First-principles data

Interstitial N in TaSi2 (P6222) was studied in PBEsol + defect scattering theory (remark: not checked against measurements), where its orientationally averaged specific residual resistivity (dilute limit) equals 45.8 μΩ cm per at.%.
the gas-phase dissociative electron attachment e⁻ + GeF4(OMe2) → GeF3(OMe2) + F⁻ was studied in PBE0-D3(BJ)//ωB97X-D3(BJ) (remark: not checked against measurements), where its E$_{th}$ (thermochemical, 0 K) equals 1.81 eV.
the Ar + Rh system (two neutral atoms in free space) (lowest electronic state found, relative to the separate atoms) was studied in scalar-relativistic LDA (remark: not checked against measurements), where its interaction potential at an internuclear distance of 0.25 Å equals 8583.4 eV, its interaction potential at an internuclear distance of 0.3 Å equals 5701.8 eV, its interaction potential at an internuclear distance of 0.35 Å equals 3935.9 eV, its interaction potential at an internuclear distance of 0.4 Å equals 2733.2 eV, its interaction potential at an internuclear distance of 0.45 Å equals 1959.4 eV and its interaction potential at an internuclear distance of 0.5 Å equals 1443.7 eV.
Within rev-vdW-DF2, the sublimation 1/2 In2(C2H7N2)2(Me)4(s) → InC4H13N2(g) (C2H7N2 has SMILES CN(C)[NH-]) (molecular crystal, space group P-1, 1 formula unit per primitive cell, hypothetical packing copied from the Ga analogue) (remark: this method missed its lab check on differences between like compounds; probably too high, as the crystal has no thermal expansion or disorder; the real compound may be bridged, and far less volatile) is found to have a ΔS$_{sub}$(298 K, 1 bar) of 230 J/(mol K).